First-principles data

We ran r²SCAN-D4/SMD//B3LYP-D4 on the aqueous cleavage of the Si-Br bond of Si(SiH3)3-Br (a cluster model of silicon after a halogen's etch) by HF2⁻ (6 further explicit waters, etchant at 1 mol/L, associative path) (remark: this method missed its lab check; no saddle was found, so a constrained structure stands in for it) and found that its ΔG_TS2 relative to the free reactants (Si-Br breaking, T = 25 °C) is -2.2 kJ mol⁻¹.
When the aqueous cleavage of the Si-N bond of SiF3-NHSiH3 (a cluster model of silicon nitride) by water (4 further explicit waters, in pure water, associative path) is calculated with PBE0-D3(BJ)/SMD//B3LYP-D4 (remark: this method missed its lab check; in ωB97M-V/SMD it lies below a neighboring minimum, so is no barrier from that side), the ΔG(separated reactants → TS2) at 25 °C (H transfer) is 4.7 kJ mol⁻¹.
When the Si–N bond-breaking reaction between H3PO4 and Si(NH2)2(OH)-NHSiH3 (silicon nitride in the cluster approximation) under aqueous conditions (no further explicit waters, etchant at 1 mol/L, associative path) is calculated with LC-ωPBE-D3(BJ)/SMD//B3LYP-D4 (remark: this method missed its lab check; the vibrations don't confirm a saddle), the ΔG(separated reactants → TS2) at 25 °C (H transfer) is -44.6 kJ mol⁻¹.
We ran r²SCAN-D4/SMD//B3LYP-D4 on the aqueous cleavage of the Si-N bond of Si(OSiH3)3-NHSiH3 (a cluster model of silicon oxynitride) by HO2⁻ (keeping its O-O bond) (3 further explicit waters, etchant at 1 mol/L, associative path) (remark: this method missed its lab check; in ωB97M-V/SMD it lies below a neighboring minimum, so is no barrier from that side) and found that its ΔG(separated reactants → TS2) at 25 °C (H transfer) is 17.0 kJ mol⁻¹ and its Gibbs energy ΔG of the Si–N bond-breaking transition state TS3 at 25 °C referenced to infinitely separated reactants is 25.0 kJ mol⁻¹.
When the aqueous oxidation of the Si-H bond of Si(OSiH3)(SiH3)2-H (a cluster model of silicon's native oxide) by H2O2 with NH3 (3 further explicit waters, etchant at 1 mol/L, its parts already together, multistep oxidation) is calculated with ωB97M-V/SMD//B3LYP-D4 (remark: this method missed its lab check; probably too high, as this functional overestimates saddles with a long O-O bond), the Gibbs energy at 25 °C of the second activated complex (formation of H–O, scission of Si–H and O–O, transfer of hydrogen) taking the separated reactants as zero is 82.5 kJ mol⁻¹.
We ran PBE0-D3(BJ)/SMD//B3LYP-D4 on the aqueous cleavage of the Si-Ge bond of Si(OH)-Ge at a corner of a ten-atom cage cut from silicon and capped with H, as on a (111) face, with Si elsewhere (a cluster model of SiGe) by F⁻ (3 further explicit waters, etchant at 1 mol/L, associative path) (remark: this method missed its lab check; no saddle was found, so a constrained structure stands in for it) and found that its ΔG_TS2 relative to the free reactants (Si-Ge breaking, T = 25 °C) is 47.4 kJ mol⁻¹.
When aqueous silicon–hydrogen bond oxidation in the SiH(SiH3)F–H cluster model of Si with HO2⁻ as the oxidant (3 further explicit waters, etchant at 1 mol/L, multistep oxidation) is calculated with ωB97M-V/C-PCM//B3LYP-D4 (remark: this method missed its lab check; probably too high, as this functional overestimates saddles with a long O-O bond), the Gibbs energy at 25 °C of the second activated complex (formation of H–O, scission of Si–H and O–O, transfer of hydrogen) taking the separated reactants as zero is 35.9 kJ mol⁻¹.
We ran ωB97M-V/C-PCM//B3LYP-D4 on the aqueous cleavage of the Si-O bond of Si(OSiH3)2(CH3)-OSiH3 (a cluster model of a low-k organosilicate) by HF with H3O⁺ (3 further explicit waters, etchant at 1 mol/L, its parts already together, associative path) (remark: this method missed its lab check; in ωB97M-V/SMD it lies below a neighboring minimum, so is no barrier from that side) and found that its ΔG(separated reactants → TS2) at 25 °C (H transfer) is 90.1 kJ mol⁻¹ and its Gibbs energy ΔG of the Si–O bond-breaking transition state TS3 at 25 °C referenced to infinitely separated reactants is 64.5 kJ mol⁻¹.
We ran PBE0-D3(BJ)/SMD//B3LYP-D4 on the aqueous cleavage of the Si-Si bond of SiHF-Si on an edge of a ten-atom cage cut from silicon and capped with H, as on a (100) face (a cluster model of silicon) by F⁻ with NH4⁺ (3 further explicit waters, etchant at 1 mol/L, its parts already together, associative path) (remark: this method missed its lab check; no saddle was found, so a constrained structure stands in for it; in ωB97M-V/SMD it lies below a neighboring minimum, so is no barrier from that side) and found that its free energy of the second transition state (Si–Si bond breaking) with respect to the isolated reactants at 25 °C is 57.4 kJ mol⁻¹.
When the aqueous cleavage of the Si-N bond of SiF3-N(SiH3)2 (a cluster model of silicon nitride) by acid hydrolysis with H3O⁺ (6 further explicit waters, etchant at 1 mol/L, associative path) is calculated with ωB97M-V/C-PCM//B3LYP-D4 (remark: this method missed its lab check; in ωB97M-V/SMD it lies below a neighboring minimum, so is no barrier from that side; probably too high, as the hydronium must stay beside the bond), the ΔG(separated reactants → TS2) at 25 °C (H transfer) is 44.7 kJ mol⁻¹.
We ran ωB97M-V/SMD//B3LYP-D4 on aqueous-phase Si–Br cleavage through HF attack on a Si(SiH3)3–Br cluster representing silicon after halogen etching (6 further explicit waters, etchant at 1 mol/L, associative path) (remark: this method missed its lab check; in ωB97M-V/SMD it lies below a neighboring minimum, so is no barrier from that side) and found that its Gibbs free energy of TS2 (2 H transfers) relative to the separated reactants at 25 °C is -9.8 kJ mol⁻¹.
When the aqueous cleavage of the Ti-N bond of Ti(OOH)(OH)2-NHTi(OH)3 (a cluster model of titanium nitride in peroxide) by HCl (3 further explicit waters, etchant at 1 mol/L, its parts already together, a path on which the metal first binds the new group) is calculated with ωB97M-V/SMD//B3LYP-D4 (remark: this method missed its lab check; no saddle was found, so a constrained structure stands in for it; includes the metal's uptake of water; the metal may hold too few waters; forms with a further bridge, which can be much lower, were left out), the ΔG_TS2 relative to the free reactants (Ti-N breaking, T = 25 °C) is -3.1 kJ mol⁻¹.
We ran LC-ωPBE-D3(BJ)/SMD//B3LYP-D4 on aqueous Si–O bond cleavage by H2O, assisted by H3PO4, in the low-k organosilicate model cluster Si(CH3)F2-OSiH3 (3 further explicit waters, etchant at 1 mol/L, associative path) (remark: this method missed its lab check; in ωB97M-V/SMD it lies below a neighboring minimum, so is no barrier from that side) and found that its ΔG(separated reactants → TS2) at 25 °C (H transfer) is 53.2 kJ mol⁻¹.
We ran ωB97M-V/SMD//B3LYP-D4 on the aqueous cleavage of the Si-O bond of Si-OH at a corner of the cube Si8O12, whose other corners bear H (a cluster model of SiO2) by H3PO4 (3 further explicit waters, etchant at 1 mol/L, associative path) (remark: this method missed its lab check; a structure keeps a stray imaginary mode; the vibrations don't confirm a saddle) and found that its Gibbs free energy of TS2 (3 H transfers) relative to the separated reactants at 25 °C is 79.7 kJ mol⁻¹.
When the aqueous cleavage of the Si-Si bond of Si(OH)3-SiH2PH2 (a cluster model of phosphorus-doped silicon) by OH⁻ (3 further explicit waters, etchant at 1 mol/L, associative path) is calculated with ωB97M-V/SMD//B3LYP-D4 (remark: this method missed its lab check; in ωB97M-V/SMD it lies below a neighboring minimum, so is no barrier from that side), the free energy of the second transition state (Si–Si bond breaking) with respect to the isolated reactants at 25 °C is 11.9 kJ mol⁻¹.
When the aqueous cleavage of the Si-N bond of Si(OSiH3)(NH2)2-NHSiH3 (a cluster model of silicon oxynitride) by HF with H3PO4 (3 further explicit waters, etchant at 1 mol/L, its parts already together, associative path) is calculated with ωB97M-V/SMD//B3LYP-D4 (remark: this method missed its lab check; in ωB97M-V/SMD it lies below a neighboring minimum, so is no barrier from that side), the ΔG(separated reactants → TS2) at 25 °C (H transfer) is -47.0 kJ mol⁻¹.
When the reaction of the OH⁻ anion with SiF3–OSi(OH)3 (model compound for SiO2) that cleaves the Si–O linkage in water (2 further explicit waters, etchant at 1 mol/L, associative path) is calculated with LC-ωPBE-D3(BJ)/SMD//B3LYP-D4 (remark: this method missed its lab check; in ωB97M-V/SMD it lies below a neighboring minimum, so is no barrier from that side), the ΔG of TS2 vs. separated reactants (Si–O formation, 25 °C) is -60.4 kJ mol⁻¹.
We ran r²SCAN-D4/SMD//B3LYP-D4 on the aqueous cleavage of the Si-O bond of Si(OH)2F-OH by F⁻ with NH4⁺ (3 further explicit waters, etchant at 1 mol/L, its parts already together, associative path) (remark: this method missed its lab check; in ωB97M-V/SMD it lies below a neighboring minimum, so is no barrier from that side) and found that its Gibbs free energy of TS2 (2 H transfers) relative to the separated reactants at 25 °C is 25.9 kJ mol⁻¹.
We ran ωB97M-V/C-PCM//B3LYP-D4 on the Ge–O bond-breaking reaction in acid hydrolysis of SiGe oxide with H3O⁺(aq), modeled by the Ge(OH)3-OSiH3 cluster (no further explicit waters, etchant at 1 mol/L, associative path) (remark: this method missed its lab check; the vibrations don't confirm a saddle; with so few waters the separated reactants lie too high, so the etchant seems too reactive) and found that its ΔG_TS2 relative to the free reactants (Ge-O breaking, T = 25 °C) is 40.4 kJ mol⁻¹.
We ran ωB97M-V/C-PCM//B3LYP-D4 on Ge–Ge bond breaking in GeH(GeH3)2–GeH3 by neutral HF accompanied by H3O⁺ in aqueous medium, a molecular model of germanium (3 further explicit waters, etchant at 1 mol/L, its parts already together, dissociative path) (remark: this method missed its lab check; no saddle was found, so a constrained structure stands in for it) and found that its Gibbs free energy ΔG at 25 °C of the second transition state, in which the Ge–F bond forms and hydrogen is transferred, referenced to infinitely separated reactants is 142.8 kJ mol⁻¹.
We ran PBE0-D3(BJ)/SMD//B3LYP-D4 on aqueous-phase NH3 attack cleaving the Ti–N linkage of the Ti(OH)3-NHTi(OH)3 cluster representing an oxidized titanium nitride surface (3 further explicit waters, etchant at 1 mol/L, a path on which the metal first binds the new group) (remark: this method missed its lab check; no saddle was found, so a constrained structure stands in for it; includes the metal's uptake of water; the metal may hold too few waters; forms with a further bridge, which can be much lower, were left out) and found that its ΔG_TS2 relative to the free reactants (Ti-N breaking, T = 25 °C) is -9.1 kJ mol⁻¹.
When the aqueous cleavage of the Si-C bond of Si(CH3)(OH)2-CH3 (a cluster model of a low-k organosilicate) by acid hydrolysis with H3O⁺ (3 further explicit waters, etchant at 1 mol/L, dissociative path) is calculated with LC-ωPBE-D3(BJ)/SMD//B3LYP-D4 (remark: this method missed its lab check; no saddle was found, so a constrained structure stands in for it; probably too high, as the hydronium must stay beside the bond), the ΔG of TS2 vs. separated reactants (Si–O formation, 25 °C) is 124.7 kJ mol⁻¹.
When aqueous HF2⁻-induced Ge–Ge bond cleavage in Ge(OGeH3)3–GeH3, a cluster model for germanium beneath its native oxide (3 further explicit waters, etchant at 1 mol/L, associative path) is calculated with r²SCAN-D4/SMD//B3LYP-D4 (remark: this method missed its lab check; no saddle was found, so a constrained structure stands in for it), the free energy of the second transition state (Ge–Ge bond breaking) with respect to the isolated reactants at 25 °C is 139.3 kJ mol⁻¹.
We ran ωB97M-V/C-PCM//B3LYP-D4 on the aqueous cleavage of the Ge-Ge bond of Ge(OGeH3)2(GeH3)-GeH3 (a cluster model of germanium under its native oxide) by HF (3 further explicit waters, etchant at 1 mol/L, associative path) (remark: this method missed its lab check; no saddle was found, so a constrained structure stands in for it) and found that its free energy of the second transition state (Ge–Ge bond breaking) with respect to the isolated reactants at 25 °C is 147.0 kJ mol⁻¹.
We ran ωB97M-V/SMD//B3LYP-D4 on Si–Ge bond cleavage in SiH2(GeH3)-GeH3 (a cluster model of SiGe) by F⁻ in aqueous solution (6 further explicit waters, etchant at 1 mol/L, associative path) (remark: this method missed its lab check; no saddle was found, so a constrained structure stands in for it) and found that its ΔG_TS2 relative to the free reactants (Si-Ge breaking, T = 25 °C) is 66.4 kJ mol⁻¹ and its G(TS3, Si-O forming) − G(separated reactants) at 25 °C is 67.0 kJ mol⁻¹.
We ran PBE0-D3(BJ)/SMD//B3LYP-D4 on the hydrolysis of the Si-Si bond in Si(SiH3)(OH)2-SiH3 (a cluster model of silicon) in aqueous solution (4 further explicit waters, in pure water, direct path with no adduct) (remark: this method missed its lab check; in ωB97M-V/SMD it lies below a neighboring minimum, so is no barrier from that side) and found that its ΔG(separated reactants → TS2) at 25 °C (H transfer) is 62.9 kJ mol⁻¹.
We ran ωB97M-V/C-PCM//B3LYP-D4 on the reaction of the OH⁻ anion with SiH(GeH3)(SiH3)–GeH3 (model compound for SiGe) that cleaves the Si–Ge linkage in water (3 further explicit waters, etchant at 1 mol/L, associative path) (remark: this method missed its lab check; no saddle was found, so a constrained structure stands in for it) and found that its ΔG_TS2 relative to the free reactants (Si-Ge breaking, T = 25 °C) is 16.1 kJ mol⁻¹.
We ran ωB97M-V/C-PCM//B3LYP-D4 on the reaction of the OH⁻ anion with Si(GeH3)(OH)2–GeH3 (model compound for SiGe) that cleaves the Si–Ge linkage in water (no further explicit waters, etchant at 1 mol/L, associative path) (remark: this method missed its lab check; in ωB97M-V/SMD it lies below a neighboring minimum, so is no barrier from that side; with so few waters the separated reactants lie too high, so the etchant seems too reactive) and found that its ΔG_TS2 relative to the free reactants (Si-Ge breaking, T = 25 °C) is -91.2 kJ mol⁻¹.
When aqueous Ge–Ge hydrolysis of the germanium model cluster Ge(GeH3)(OH)2–GeH3 (6 further explicit waters, in pure water, direct path with no adduct) is calculated with LC-ωPBE-D3(BJ)/SMD//B3LYP-D4 (remark: this method missed its lab check; in ωB97M-V/SMD it lies below a neighboring minimum, so is no barrier from that side), the ΔG(separated reactants → TS2) at 25 °C (H transfer) is 121.5 kJ mol⁻¹.
We ran r²SCAN-D4/SMD//B3LYP-D4 on the Si-Si bond-breaking attack of NH2O⁻(aq) on the SiHF2-SiH3 cluster model of silicon (3 further explicit waters, etchant at 1 mol/L, associative path) (remark: this method missed its lab check; in ωB97M-V/SMD it lies below a neighboring minimum, so is no barrier from that side) and found that its ΔG of TS2 vs. separated reactants (Si–O formation, 25 °C) is -12.6 kJ mol⁻¹ and its Gibbs free energy of TS3 (H transfer) relative to the separated reactants at 25 °C is -21.1 kJ mol⁻¹.
When the Ti-O bond-breaking reaction in aqueous etching of Ti silicate by the F⁻ ion (cluster model TiF3-OSi(OH)3) (3 further explicit waters, etchant at 1 mol/L, a path on which the metal first binds the new group) is calculated with LC-ωPBE-D3(BJ)/SMD//B3LYP-D4 (remark: this method missed its lab check; the vibrations don't confirm a saddle; includes the metal's uptake of water; the metal may hold too few waters; forms with a further bridge, which can be much lower, were left out), the ΔG_TS2 relative to the free reactants (Ti-O breaking, T = 25 °C) is -30.1 kJ mol⁻¹.
When Si-O bond cleavage in Si(OH)3-OH by HF in aqueous solution (4 further explicit waters, etchant at 1 mol/L, associative path) is calculated with ωB97M-V/C-PCM//B3LYP-D4 (remark: this method missed its lab check; in ωB97M-V/SMD it lies below a neighboring minimum, so is no barrier from that side), the ΔG(separated reactants → TS2) at 25 °C (H transfer) is 28.0 kJ mol⁻¹.